DFT results

r²SCAN predicts that Hf4TaIn3 in I4/mmm (remark: metallic, and in good metals electrons carry most of the heat) has a Pugh's ratio B/G of 2.15, a longitudinal elastic wave velocity (vl) of 3.91 km s⁻¹, a sound velocity vT (shear mode) of 2.09 km s⁻¹, a Debye velocity of 2.34 km s⁻¹, a Debye characteristic temperature of 252 K and a κL,min of 0.59 W/m·K.

r²SCAN gives NaNb13O33 in C2/m an electron mass parallel to the b-axis of 0.46 m₀ and an electron mass parallel to the c-axis of 1.1 m₀.

r²SCAN+rVV10 predicts that Tl2AgSn3S8 in R3m has a distance between the nearest tin and sulfur atoms of 2.55 angstrom, a distance between the nearest silver and sulfur atoms of 2.60 angstrom and a distance between the nearest thallium and sulfur atoms of 2.98 angstrom.

r²SCAN shifted to the HSE06 gap gives Ca2TiO4 in P21/c an optical absorption edge at 1 μm⁻¹ (direct transitions only) of 6.02 eV, a theoretical absorption edge offset above Eg of 0.05 eV, an optical absorption edge at 10 μm⁻¹ (direct transitions only) of 6.39 eV, an α_direct at λ = 589 nm of 0.00 per μm and a theoretical maximum power conversion efficiency of a 0.5 μm thick solar cell from direct absorption of 0.0 %.

r²SCAN+rVV10 gives CsYMnS3 in Cmcm a distance between the nearest manganese and sulfur atoms of 2.35 angstrom, a distance between the nearest yttrium and sulfur atoms of 2.75 angstrom and a distance between the nearest cesium and sulfur atoms of 3.51 angstrom.

r²SCAN+rVV10 gives WMoTe2Se2 in P3m1 a distance between the nearest molybdenum and selenium atoms of 2.54 angstrom, a distance between the nearest tungsten and selenium atoms of 2.55 angstrom, a distance between the nearest molybdenum and tellurium atoms of 2.71 angstrom and a distance between the nearest tungsten and tellurium atoms of 2.71 angstrom.

r²SCAN+rVV10 gives C8H16CdCl4N6 in P-1 a volume per atom of 10.0 Å^3/atom.

r²SCAN predicts that Ba2MgAg3In4 in P-4m2 has a B0 of 45 GPa.